First-principles data

Formula; Symmetry; Case; Functional; Remark; Result
α-cristobalite SiO2(101) surface with 4.9 single silanol groups per nm²; -; "C atom (in C4H12N2Si; bonded to 2 H and N) of the adsorbed product of the step O-SiH(NMe2)2* + H → O-SiH(NMe2)(NMeCH2)* + H2 (earlier: SiH(NMe2)3 binds at O-H and loses NMe2 as HNMe2), surface coverage 0.61 nm⁻²"; r²SCAN on r²SCAN+rVV10 geometries; the product may have lower forms; "C Bader charge (ground state) 0.28 e; Q_Bader of C (final state, incl. core-hole charge) -0.68 e; ground-state spin moment localized on C 0.33 μB; spin moment on the carbon atom in the core-hole final state 0.22 μB; extra electrons in the adsorbate's Bader volumes with the core hole relative to the ground state (overestimate of charge transfer) 0.12"
InP (F-43m) with O on 1.56% of the P sites (3.1×10²⁰ cm⁻³); -; periodic array of neutral dopants, at the undoped r2SCAN+rVV10 lattice, no spin-orbit coupling; LAK on r²SCAN geometries; not checked against measurements; "doped-to-undoped conduction band velocity ratio at the filling level for one electron per dopant, corrected for supercell band folding 0.58; conduction-band spectral weight after unfolding, at the energy one electron per impurity atom would reach 82 %; contribution of oxygen orbitals to the conduction band at the hypothetical Fermi surface for one electron per dopant 2.0 %; projection of the pristine host conduction band onto the atom the dopant replaces, at the Fermi energy assuming one electron per dopant 0.6 %"
a-Si3N4 surface at coverages of 4.3 nm⁻² for NH2 and 4.3 nm⁻² for NH; -; etch step (*N)2(*NH)Si(NH2) + HF(g) → (*N)2SiF(NH2)···*NH2 (HF adding across the Si-N back bond (to *NH)), at the Si that starts bonded to N at 1.71, N at 1.71, N at 1.81 and N at 1.85 Å, 1.16 nm² cell; HSE06-D3(BJ)//r²SCAN+rVV10; "r2SCAN+rVV10 missed its lab check on barriers; a lower path may exist; its edge-sharing tetrahedra may be unusually reactive; one patch of a glass that a learned potential made; one site of one small amorphous model; other bonds change too; the surface is metastable, as it has a lower form"; activation energy of the reverse reaction 3.51 eV
otherwise bare amorphous InGaZnO4 slab carrying 7.7 adsorbed HBr per nm²; -; reaction HBr(g) → HBr(surface, split or whole), cell area 1.16 nm²; HSE06//r²SCAN+rVV10; "not checked against measurements; a rebuilt layer, which a real surface needn't reach; one patch of a glass that a learned potential made"; "mean energy of reaction for building up this coverage from zero -1.61 eV; avg. reaction energy, initial coverage 6.0 nm⁻², final coverage as stated -0.97 eV"
gas-phase dissociative electron attachment e⁻ + GeMe3(CH2Ph) → GeMe2(CH2Ph) + CH3⁻; -; -; B2GP-PLYP-D3(BJ)//ωB97X-D3(BJ); not checked against measurements; thermochemical onset at 0 K 3.42 eV
amorphous indium gallium zinc oxide with an atomic ratio of In:Ga:Zn = 5:1:6; -; "In atom (bonded to 6 O; to 5 O without the defect; 3.46 Å from the defect) at interstitial H (charge -1; as a hydroxyl; nearest metals Zn at 2.4 Å, Zn at 2.5 Å, Zn at 2.5 Å, Ga at 2.7 Å and In at 2.8 Å)"; HSE06 on r²SCAN geometries; "such values missed their lab check, which had only other elements; a learned potential made the glass; it may ionize in a larger cell; metals trap two of the electrons, and in HSE06 such forms are almost never as stable as charge +1; includes a lasting rearrangement of the glass"; ¹¹⁵In quadrupolar coupling constant C_Q 273 MHz
diamond cubic Si; Fd-3m, #227; substitutional Ge atom paired with H at an interstitial site, total magnetization (μB): 0 for q = +1, 1 for q = 0; DFT-HSE06; "one charge is never the lowest (negative U); such values missed their lab check"; "full width at half maximum of the emission band at 0 K for electron capture at charge +1 0.07 eV; emission bandwidth at 0 K for hole capture by a center of charge 0 0.08 eV"
amorphous Al2O3 with 7.2 OH per nm²; -; "reaction [CHO2]* + MoCl5 → Cl* + [CHO2]MoCl4* at a full inhibitor layer of HCOOH (bound by HCOOH + OH* → CHO2* + H2O; 4.5 per nm²), less one molecule per cell,, 1.11 nm² cell, gas at 10 Pa"; transition-state theory on optB88-vdW//r²SCAN+rVV10; "not checked against measurements; one patch of a glass that a learned potential made; the slab has a lower form; with estimated vibrations"; lg(k/s⁻¹) for the reaction starting from the adsorbed state, 400 °C 1.9
electron-attachment-induced cleavage of vapor-phase AsFCl into neutral AsF and the atomic chlorine anion; -; -; CCSD(T)//ωB97X-D3(BJ); not checked against measurements; thermochemical onset at 0 K -0.31 eV
hexagonal MgB2; -; J ∥ [11-20] on (0001), single crystal, Fuchs-Sondheimer-type diffuse surfaces with p = 0; r²SCAN + a Boltzmann size-effect model; "not checked against measurements; its bulk resistivity comes from a calculation that missed its lab check"; "electrical resistivity at T = 295 K for a square cross-section interconnect line with 5 nm width 23.9 micro-ohm cm; electrical resistivity at T = 295 K for a square cross-section interconnect line with 10 nm width 15.9 micro-ohm cm; electrical resistivity at T = 295 K for a square cross-section interconnect line with 20 nm width 11.3 micro-ohm cm"
bare CoSi2(111), ending in a Si-Co-Si trilayer; -; "surface Co atom (bonded to 7 Si, and to N of the adsorbate; 0.2 Å below the adsorbate-free surface's top heavy atom) beside intact adsorbed N2, coverage 0.91 per nm²"; r²SCAN ΔSCF on r²SCAN+rVV10 geometries; its lab check passed, but had no case like this; "Co 2p3/2 binding energy shift relative to the substrate peak 0.11 eV; Co 2p3/2 XPS shift due to initial-state effects, measured from the substrate's own peak 0.30 eV; Co 2p3/2 final-state shift vs. the substrate line -0.19 eV"
B1 MgO; -; substitutional As impurity at the Mg site, defect charge +1, concentration 1e20 cm⁻³, carrier-phonon scattering not included; r²SCAN + T-matrix and Boltzmann transport; "this method missed its lab check on dopants that give free carriers; the defect's scattering is probably a little low"; "mode-averaged phonon-defect scattering rate at 2 THz with only the interatomic force constants (IFCs) perturbed 0.042 ns⁻¹; mode-averaged phonon-defect scattering rate at 3 THz with only the interatomic force constants (IFCs) perturbed 0.29 ns⁻¹; mode-averaged phonon-defect scattering rate at 4 THz with only the interatomic force constants (IFCs) perturbed 1.7 ns⁻¹; mode-averaged phonon-defect scattering rate at 6 THz with only the interatomic force constants (IFCs) perturbed 150 ns⁻¹; mode-averaged phonon-defect scattering rate at 8 THz with only the interatomic force constants (IFCs) perturbed 64 ns⁻¹; mode-averaged phonon-defect scattering rate at 12 THz with only the interatomic force constants (IFCs) perturbed 130 ns⁻¹"
180° domain wall on the (11-20) plane in wurtzite Al0.833Sc0.083B0.083N; -; armchair IDB, one random alloy configuration, 240 sites; LDA on r²SCAN+rVV10 geometries; not checked against measurements; "DW energy 262 mJ/m²; average domain wall migration barrier per unit area for a one-step advance of a flat wall 222 mJ/m²"
Al(CH3)2ClF(ads) on Al3Ti(110) with Al termination; -; -; r²SCAN+rVV10//rev-vdW-DF2; the same calculation in rev-vdW-DF2 missed its lab check; formation energy relative to Al(s), CH4(g), HCl(g), HF(g) and H2(g) -3.07 eV
the second transition state in the aqueous cleavage of the In-O bond of [In(OH)3-OSi(OH)3]⁻ (a cluster model of a silicate of In) by H2O2 (keeping its O-O bond); -; "3 further explicit waters, etchant at 1 mol/L, a path on which the metal first binds the new group; at this point: 2 H transfers"; ωB97M-V/SMD//B3LYP-D4; -; "In–O(leaving group) Wiberg bond index 0.33; intrinsic atomic orbital (IAO) charge on the In center 1.56 e; leaving O atom charge (IAO) -0.98 e"
amorphous indium-gallium oxide (1:1 In:Ga); -; "Ga atom (bonded to 4 O; 3.94 Å from the defect) at an O vacancy (charge 0; the missing O was bonded to 2 In and 1 Ga; nearest metals In at 1.6 Å, In at 1.8 Å, Ga at 2.2 Å, Ga at 3.6 Å and Ga at 3.7 Å)"; HSE06 on r²SCAN geometries; "such values missed their lab check; a learned potential made the glass"; C_Q(⁷¹Ga) 7.1 MHz